First-principles data

| Crystal | Symmetry | System | Functional | Remark | Result |
|---|---|---|---|---|---|
| ordered Hg0.5Zn0.5S | Pna21, orthorhombic | - | DFT-r2SCAN | - | Kurtz–Perry effective second-harmonic generation coefficient dKP 19.9 pm/V; maximum second-order NLO coefficient d for co-polarized fundamental and SH waves 37.8 pm/V; Miller coefficient 0.101 pm/V |
| ErZnAsO | P4/nmm | - | DFT-r2SCAN | - | mean vibrational wavenumber of the Er sublattice 123 cm⁻¹; mean vibrational wavenumber of the Zn sublattice 139 cm⁻¹; mean vibrational wavenumber of the As sublattice 153 cm⁻¹; mean vibrational wavenumber of the O sublattice 437 cm⁻¹ |
| NaSr3NbO6 | R-3c, rhombohedral | CB electrons | HSE06+SOC | - | thermoelectric power (TEP) at 900 K with doping of 1e+18 per cubic centimetre -776 μV/K; thermoelectric power (TEP) at 900 K with doping of 1e+19 per cubic centimetre -578 μV/K; thermoelectric power (TEP) at 900 K with doping of 1e+20 per cubic centimetre -379 μV/K; thermoelectric power (TEP) at 900 K with doping of 1e+21 per cubic centimetre -182 μV/K |
| Ru3Al2B2 | Cmmm, orthorhombic | - | DFT-r2SCAN | - | superconducting pairing gap 1.5 meV; relative spread of the superconducting gap 120 %; London magnetic penetration depth 69 nm; ξ 31 nm; γ (with electron-phonon mass enhancement) 12 mJ/(K² mol of formula units); DOS at EF summed over both spin channels 0.36 per eV per atom |
| beta1-NiZn | - | - | r²SCAN+SOC | The undoped crystal's own electrons and holes change the coefficient by 10 μV/K or more up to 10²¹ per cm³ at 300 K, up to 10²¹ at 600 K and up to 10²¹ at 900 K, and the second set's often at heavier doping and lower temperature too. Those values, of which some even have their sign reversed, hang on the overlap, and on giving electrons and holes the same relaxation time | intrinsic carrier density at 300 K 1.2e+22 per cm³; intrinsic carrier density at 600 K 1.2e+22 per cm³; intrinsic carrier density at 900 K 1.2e+22 per cm³ |
| BaGaTeO6 | P-31c, trigonal | - | DFT-r2SCAN | - | total magnetic moment per atom 0.11 μB/atom |
| TiSnO4 | I41md, tetragonal | CB electrons | r²SCAN+SOC | - | thermoelectric power (TEP) at 300 K with doping of 1e+18 per cubic centimetre -514 μV/K; thermoelectric power (TEP) at 300 K with doping of 1e+19 per cubic centimetre -318 μV/K; thermoelectric power (TEP) at 300 K with doping of 1e+20 per cubic centimetre -140 μV/K; thermoelectric power (TEP) at 300 K with doping of 1e+21 per cubic centimetre -41 μV/K |
| AgInGeSe4 | I-4, tetragonal | - | r²SCAN+rVV10 | - | distance to the convex hull 0.0 meV atom⁻¹; E_coh 3.39 eV/atom; mass per unit volume 5.59 g/cm^3 |
| Ag2CdSiSe2S2 | C2, monoclinic | - | DFT-r2SCAN | signs depend on the cell's orientation | piezoelectric constant e34 -0.18 C/m²; piezoelectric constant e36 -0.22 C/m² |
| iron monoaluminide (FeAl) | P4/mmm, tetragonal | - | DFT-r2SCAN | - | % change in a per 1% change in cell volume 0.45; Δc/c (%) per 1% ΔV/V 0.10 |
| barium zinc oxide (BaZnO2) | P3121, trigonal | CB electrons | r²SCAN+SOC | - | thermoelectric power (TEP) at 300 K with doping of 1e+18 per cubic centimetre -374 μV/K; thermoelectric power (TEP) at 300 K with doping of 1e+19 per cubic centimetre -186 μV/K; thermoelectric power (TEP) at 300 K with doping of 1e+20 per cubic centimetre -56 μV/K |
| M'-yttrium orthotantalate | P2/c, monoclinic | at 300 K | DFT-r2SCAN | - | phononic part of the thermal conductivity 6.5 W/mK; phonon thermal conductivity of the isotopically pure crystal 6.5 W/mK; κ_lat (grain size 100 nm) 4.7 W/mK; lattice contribution to the thermal diffusivity 2.6 mm²/s; volumetric specific heat at constant volume 2.56 MJ/(m³ K); heat-capacity-weighted phonon–phonon linewidth in per cent of frequency 1.9 |